Calculated properties

Within DFT-r2SCAN, a substitutional H on an O site in amorphous indium silicon oxide (In/Si = 14/1) (remark: a learned potential made the glass; not checked against measurements; in r2SCAN it would probably ionise first at some sites) is found to have a standard deviation over sites of the lowest single-hop barrier (charge +1, from H on metal to a hydroxyl) of 0.24 eV and a standard deviation over sites of the lowest single-hop barrier (charge +1, H moves among the metals) of 0.25 eV.
Within DFT-HSE06, H interstitial in amorphous In-Nb-O (In:Nb = 5:1) (remark: a learned potential made the glass; not checked against measurements) is found to have a standard deviation over sites of the lowest single-hop barrier (charge +1, the proton moves to another O) of 0.27 eV.
H interstitial in amorphous In-Mg-O (In:Mg = 5:1) was studied in HSE06 (relaxed in HSE06) (remark: a learned potential made the glass; not checked against measurements; in r2SCAN it would probably ionise first at some sites), where its standard deviation over sites of the lowest single-hop barrier (charge -1, H moves among the metals) equals 0.47 eV.
Within DD-PBE0, an O vacancy holding one H in amorphous In-Sn oxide (In:Sn = 9:1) (remark: a learned potential made the glass; not checked against measurements; in r2SCAN it would probably ionise first at most sites) is found to have a standard deviation over sites of the lowest single-hop barrier (charge +1, from H on metal to a hydroxyl) of 0.24 eV and a standard deviation over sites of the lowest single-hop barrier (charge +1, H moves among the metals) of 0.68 eV.
Within DFT-r2SCAN, Cl at an interstitial site in a-In<sub>2</sub>O<sub>3</sub> (remark: a learned potential made the glass; not checked against measurements; a lower hop is often missed; one hop doesn't show how mobile it is) is found to have a standard deviation over sites of the lowest single-hop barrier (charge -1, Cl moves to another place) of 0.63 eV.
Within DFT-HSE06, O-site vacancy in 1:1 Ga:Zn amorphous oxide (cation atomic ratio) (remark: a learned potential made the glass; not checked against measurements) is found to have a standard deviation over sites of the lowest single-hop barrier (charge +2, the vacancy moves) of 0.43 eV.
oxygen vacancy in amorphous In–Ga–Mg–O (In:Ga:Mg = 1:1:1) was studied in DD-PBE0 (remark: a learned potential made the glass; not checked against measurements), where its standard deviation over sites of the lowest single-hop barrier (charge +2, the vacancy moves) equals 0.33 eV.
Within DFT-r2SCAN, chlorine incorporated in place of oxygen in an amorphous oxide of In, Ga and Zn in the atomic ratio 3:1:1 (remark: a learned potential made the glass; not checked against measurements; a lower hop is often missed; one hop doesn't show how mobile it is) is found to have a standard deviation over sites of the lowest single-hop barrier (charge +1, Cl moves to another place) of 0.90 eV.